Calculated properties

At the transition-state theory on rev-vdW-DF2//r2SCAN+rVV10 (no better than guessing on published processes) level, the initial uptake of (tert-butyl)phosphine with no inhibitor on bare Si0.5Ge0.5(100), with buckled dimers (p(2×2)) versus amorphous SiO2 with 4.1 OH per nm² (at 10 Pa precursor) (remark: this method missed its lab check on sticking probabilities; first steps on ideal surfaces, not a film's selectivity; one patch of a glass that a learned potential made; the limits are for a further step that takes 1 s or no time; the slab has a lower form; this approach missed its lab check on selectivity; uptake on SiO2 may be too low; uptake on bare SiGe may be too low) shows a lower bound on log10 of the ratio of the uptake rate on bare SiGe to that on SiO₂ at 400 °C of 12.1, a lower bound on log10 of the ratio of the uptake rate on bare SiGe to that on SiO₂ at 500 °C of 8.9, a lower bound on log10 of the ratio of the uptake rate on bare SiGe to that on SiO₂ at 600 °C of 6.5, an upper limit of log10(uptake rate on bare SiGe / uptake rate on SiO₂) at 400 °C of 19.4, an upper limit of log10(uptake rate on bare SiGe / uptake rate on SiO₂) at 500 °C of 17.2 and an upper limit of log10(uptake rate on bare SiGe / uptake rate on SiO₂) at 600 °C of 15.4.